DFT results

compound & space group & system & functional & remark & result \\
\hline
C2 on Al/Sc-terminated Al3Sc(111) & - & - & optB88-vdW//rev-vdW-DF2 & the same calculation in rev-vdW-DF2 missed its lab check; the surface itself rearranges & E_form using CH4 gas and H2 gas as references 3.03 eV \\
pre-reactive complex for the oxidative addition reaction CoCl2 + NH3 → CoH(NH2)Cl2 in the gas phase & - & spin multiplicity 4 & PW6B95-D3(BJ)//ωB97X-D3(BJ) & not checked against measurements & relative enthalpy ΔH at 298 K (isolated reactants taken as zero) -110.5 kJ/mol \\
atomic Cl adsorbed on fluorinated α-Al2O3(0001), with 5.1 terminal F and 5.1 bridging F per nm² & - & 0.73/nm² coverage & HSE06-D3//r2SCAN+rVV10 & not checked against measurements & ΔE_ads (negative means binding) -0.42 eV; adsorption energy relative to ½ Cl2 0.90 eV \\
Si(100)-(2×1), with one Cl on each dimer atom versus amorphous SiO2 with 4.1 OH per nm² & - & initial uptake of SiH4 with no inhibitor, precursor at 10 Pa & transition-state theory on r2SCAN+rVV10 (no better than guessing on published processes) & this method missed its lab check on sticking probabilities; first steps on ideal surfaces, not a film's selectivity; one patch of a glass that a learned potential made; the limits are for a further step that takes 1 s or no time; the slab has a lower form; this approach missed its lab check on selectivity & lower bound of the common logarithm of the Cl-terminated Si to SiO2 uptake-rate ratio at T = 400 °C -9.7; lower bound of the common logarithm of the Cl-terminated Si to SiO2 uptake-rate ratio at T = 500 °C -10.1; lower bound of the common logarithm of the Cl-terminated Si to SiO2 uptake-rate ratio at T = 600 °C -10.5; upper limit on the base-10 logarithm of the ratio of precursor uptake rates on chlorine-passivated silicon versus SiO2 at 400 °C -2.3; upper limit on the base-10 logarithm of the ratio of precursor uptake rates on chlorine-passivated silicon versus SiO2 at 500 °C -1.9; upper limit on the base-10 logarithm of the ratio of precursor uptake rates on chlorine-passivated silicon versus SiO2 at 600 °C -1.6 \\
oxidation of a model Si(100) site by H2O2 in water (Si-Si bond of Si(OH)F-Si, edge of a Si10 cage with H caps) & - & multistep oxidation in 1 M etchant with 3 extra explicit solvent waters & PBE0-D3(BJ)/SMD//B3LYP-D4 & this method missed its lab check & Δ‡G at 25 °C (greatest increase from the reactants or any preceding local minimum) 60.3 kJ/mol; log10 of the per-bond transition state theory rate in s⁻¹ at 25 °C in 1 M etchant 2.2 \\
amorphous InGaZnO4 with 6.9 OH per nm² & - & surface O atom (bonded to H and Ga, and to Mg of the adsorbate; accepting an H bond from O; 0.8 Å below the adsorbate-free surface's top heavy atom) beside the adsorbed product of the step O-Mg(C5H5)* + H2O → O-Mg(OH)* + CpH (earlier: MgCp2 binds at O-H and loses Cp as CpH), coverage 0.86 per nm² & r2SCAN ΔSCF on r2SCAN+rVV10 geometries & its lab check passed, but had no case like this; one small patch, and a learned potential made the glass; the surface is metastable, as it has a lower form; the product may have lower forms & O 1s XPS peak position on a binding-energy scale zeroed at the adsorbate-free surface's vacuum level and calibrated with one measured line 537.50 eV; EB(O 1s) − EB(substrate O 1s) 2.95 eV; O 1s BE shift from the substrate line (initial-state part only) 1.36 eV; final-state (screening) contribution to the O 1s binding energy shift from the substrate line 1.59 eV \\
orthorhombic Ru2Si & Pnma, #62 & point defect Si_Ru, Wyckoff site of multiplicity 4 (.m.), energetically most favorable such form identified & r2SCAN + dilute-defect thermodynamics & not checked against measurements & effective formation energy at 300 °C in the stoichiometric crystal 1.06 eV; apparent activation energy of defect formation at 300 °C for a 0.2 at.% Ru excess 2.12 eV; apparent activation energy of defect formation at 300 °C for a 0.2 at.% Si excess -0.01 eV \\
orthorhombic ZrCuGe & Pnma, #62 & r²SCAN geometry, b < a < c setting & r2SCAN + Boltzmann transport with a constant mean free path & this method missed its lab check & Hall carrier concentration nH at 295 K (from the magnitude of the mean RH) 2.37 ×10²² cm⁻³; Hall mobility μH at 295 K per nanometer of mean free path 1.32 cm²/(V s) \\
Pca21-phase Hf0.5Zr0.5O2 doped with 6.25% Ga and 6.25% Sc (cation-site basis) and containing 3.12% compensating O vacancies (O-site basis) & - & σ = 0, one Hf14Zr14Ga2Sc2O62 SQS supercell, coherent polarization reversal with polar/spacer layer exchange & r2SCAN & not checked against measurements; a more distorted form of the stress-free polar phase is lower & polarisation switching barrier 54.5 meV per formula unit; relative energy of the reversed state (initial state = 0, dopants not redistributed) 39.8 meV per formula unit; Psp (half the switching charge along c) 40.4 μC/cm² \\
the aqueous cleavage of the Si-O bond of Si(OH)3-OTi(OH)3 (a cluster model of a silicate of Ti) by OH⁻ & - & 3 further explicit waters, etchant at 1 mol/L, associative path & ωB97M-V/C-PCM//B3LYP-D4 & this method missed its lab check; the change with temperature is unreliable; the metal has fewer neighbors than in many solids, so may react far more easily than its film; the metal may hold too few waters; forms with a further bridge, which can be much lower, were left out & log10 of the per-bond transition state theory rate in s⁻¹ at 80 °C in 1 M etchant -0.2 \\
CH3O overlayer on Ir(211) & - & lateral cell area: 1.09 nm² & rev-vdW-DF2 & - & work function Φ at 9.1 nm⁻² 3.65 eV; layer-averaged Bader charge of the adsorbates at a surface density of 9.1 nm⁻² -0.42 e; work function Φ at 11.0 nm⁻² 3.76 eV; layer-averaged Bader charge of the adsorbates at a surface density of 11.0 nm⁻² -0.42 e \\
Cl atom loss from gaseous SiHFCl to form SiHF & - & - & CCSD(T)//ωB97X-D3(BJ) & not checked against measurements & BDE at 0 K 3.32 eV \\
amorphous In-Ga-Zn oxide (In:Ga:Zn = 1:4:1) & - & In atom (bonded to 6 O; 2.25 Å from the defect) at an O vacancy holding one H (charge +1; as H on metal; the missing O was bonded to 1 In and 2 Ga; nearest metals Ga at 1.7 Å, Ga at 1.9 Å, In at 2.2 Å, Ga at 3.4 Å and In at 3.4 Å) & r2SCAN & not checked against measurements; a learned potential made the glass; without the cell's charged background, about 0.2 eV higher per unit of positive charge; with the core hole its sign may differ & In 1s XPS binding energy shift (initial-state approximation) referenced to the mean of all In sites in the defect-free film 0.05 eV; change in the atom's initial-state In 1s binding energy on introducing the defect 0.37 eV \\
a-Ga-Zn-O (cation ratio Ga:Zn = 1:5) & - & Ga atom (bonded to 4 O at 1.81 to 1.86 Å), non-defective cell, melt-quench realization 2 & LAK on r2SCAN geometries & such values missed their lab check; a learned potential made the glass & ⁷¹Ga quadrupolar coupling constant C_Q -12.2 MHz \\
gas-phase dissociative ionization e⁻ + Rh(EtCp)(CO) → Rh(EtCp)⁺ + CO + 2 e⁻ & - & - & ωB97M-V//ωB97X-D3(BJ) & not checked against measurements; a ground state's spin is unsure & thermodynamic energy threshold E_thr at 0 K 8.07 eV \\
the gas-phase dissociative electron attachment e⁻ + TaF2(NH2) → TaF(NH2) + F⁻ & - & - & B2GP-PLYP-D3(BJ)//ωB97X-D3(BJ) & not checked against measurements; a ground state's spin is unsure; spin-contaminated & thermodynamic energy threshold E_thr at 0 K 3.26 eV \\
gaseous SeF4 & - & name: selenium tetrafluoride & binary-encounter-Bethe (BEB) theory on Hartree-Fock orbitals with an ωB97M-V threshold & not checked against measurements & electron-impact TICS at 15 eV 0.0890 Å²; electron-impact TICS at 20 eV 0.526 Å²; electron-impact TICS at 30 eV 2.43 Å²; electron-impact TICS at 50 eV 4.79 Å²; electron-impact TICS at 70 eV 5.88 Å²; electron-impact TICS at 100 eV 6.45 Å² \\
gas-phase ion-pair formation e⁻ + CuCp(PH3) → CuCp⁻ + PH3⁺ + e⁻ & - & - & ωB97M-V//ωB97X-D3(BJ) & not checked against measurements; a structure keeps a stray imaginary mode & thermodynamic energy threshold E_thr at 0 K 10.78 eV \\
aluminum arsenide & - & point defect Ir_Al & r2SCAN with HSE06 band edges + a polaron self-interaction correction & spin-orbit coupling matters here, and is left out; less sure for a partly filled d or f shell & (+/0) CTL above the VBM 0.86 eV; (+/0) CTL below the CBM 1.23 eV \\
the gas-phase dissociative ionization e⁻ + MoEt → Mo + C2H5⁺ + 2 e⁻ & - & - & ωB97M-V//ωB97X-D3(BJ) & not checked against measurements & thermodynamic energy threshold E_thr at 0 K 9.82 eV \\
β-Si3N4(0001) with no adsorbed species & - & band of the N-C stretch of CH2 bonded to C and N (mixed with the rock of CH3 bonded to C; the 3rd highest in wavenumber of 3 such; one mode per cell) at the reacting site after the step Hf(NEtMe)4 → Hf(NEtMe)3* + NEtMe*, A_cell = 1.5 nm² & PBEsol & not checked against measurements; the product may have lower forms; rough, from few k-points & per-cell infrared absorption intensity summed over x and y in the surface plane 10 km/mol \\
gas-phase reaction NbO(OMe)3 → NbO(OMe)2 + OMe & - & - & a collision-limit estimate on ωB97M-V//PBE0-D3(BJ) & not checked against measurements & log10 of an upper bound on the high-pressure rate constant in s⁻¹ at 200 °C -29.0; log10 of an upper bound on the high-pressure rate constant in s⁻¹ at 300 °C -20.5; log10 of an upper bound on the high-pressure rate constant in s⁻¹ at 400 °C -14.6 \\
bilayer of α-In2Se3-type Ga2S3 (fourfold side up) on α-In2Se3-type Ga2S3 (fourfold side down) in AbBcA BcAaB stacking & - & sites labeled bottom to top, uppercase for anions and lowercase for cations & LDA & not checked against measurements & valence band edge Ev relative to the vacuum above the top surface -5.379 eV; E_CBM − E_vac (top side) -3.784 eV \\
hydrogenated amorphous silicon carbide (a-SiC:H, 42 at.% H, Si40C44H60 cell) & - & reaction Si-Si + NH3 → Si-NH2 + H-Si of one molecule with one Si-Si bond, at one 2.39 Å bond picked for a low transition state, with the attacked Si bonded to 2 C and 2 Si, and the leaving Si to 1 H, 2 C and 1 Si at angles of 98°, 116° and 116° to the bond & transition-state theory on r2SCAN+rVV10 & not checked against measurements; the glass is a bond-switching model; no tunnelling or back reaction & log10(A/s⁻¹) at 900 °C (ZPE term included in A) 11.8 \\
an isolated pair of neutral La and Os atoms & - & lowest electronic state found, spin-unrestricted & scalar-relativistic r2SCAN & - & total spin squared ⟨S²⟩ at an interatomic distance of 0.4 Å 0.76; total spin squared ⟨S²⟩ at an interatomic distance of 0.45 Å 3.76; total spin squared ⟨S²⟩ at an interatomic distance of 0.5 Å 3.76; total spin squared ⟨S²⟩ at an interatomic distance of 0.6 Å 3.76; total spin squared ⟨S²⟩ at an interatomic distance of 0.7 Å 3.77; total spin squared ⟨S²⟩ at an interatomic distance of 0.8 Å 3.76 \\
aqueous reaction H2O2 + H14OSi9 (SMILES O[Si]12[SiH2][SiH]3[SiH2][SiH]([SiH2][SiH]1[SiH2]3)[SiH2]2) → H2O + H14O2Si9 (SMILES O[Si]12O[SiH]3[SiH2][SiH]([SiH2][SiH]([SiH2]3)[SiH2]1)[SiH2]2) & - & pure water as a continuum only, non-dissociated solutes at 1 mol/L & DLPNO-CCSD(T)/CBS//B3LYP-D4 plus ωB97M-V/SMD solvation & checked against only a few measurements & G(products) − G(reactants) at 25 °C -511.9 kJ/mol \\
gas-phase dissociation YCl2(NHMe) → YCl2 + NHMe & - & - & r2SCAN-D4//ωB97X-D3(BJ) & not checked against measurements & BDE at 0 K 3.84 eV \\
dissociation of adsorbed CH2 into adsorbed CH and an adsorbed H atom on Ni-terminated δ-Ni2Si(100) (axes b < a < c) & - & - & rev-vdW-DF2 & - & C-H bond length in the transition state (breaking bond) 1.88 Å; absolute value of the transition-state imaginary frequency, frozen slab 459 1/cm; net Bader charge of the adsorbate at the transition state -0.98 e; ZPE difference between transition state and initial state -0.14 eV \\
Cl atom loss from gaseous RhFCl to form RhF & - & - & CCSD(T)//ωB97X-D3(BJ) & not checked against measurements & BDE at 0 K 3.56 eV \\
N-transfer step from adsorbed N2O to the Ni(111) surface, N2O* → NO* + N* & - & - & harmonic transition-state theory on RPBE//rev-vdW-DF2 & the reactant is unbound in this method, so this means little & log10(kf/s⁻¹) at 200 °C 10.5; log10(kf/s⁻¹) at 300 °C 11.0; log10(kf/s⁻¹) at 400 °C 11.4 \\
the gas-phase reaction GeCl4(NHMe2) → GeCl4 + HNMe2 & - & - & CCSD(T)//PBE0-D3(BJ) & not checked against measurements & bond strength as the dissociation enthalpy at T = 298 K 31.0 kJ/mol \\
4H-silicon carbide & P63mc, #186 & point defect B_i, 4H polytype, charge +2, spin 1/2, about C3v symmetry, nucleus: Si with 4 C at 1.87 to 1.94 Å, 2.46 Å from the atom with the most spin, mean of 3 alike & r2SCAN on HSE06 geometries & the isotropic part lacks core polarization & Fermi-contact hyperfine coupling a for silicon-29 -46.1 MHz; A_dip(²⁹Si) (A∥ = A_iso + 2A_dip) -2.11 MHz \\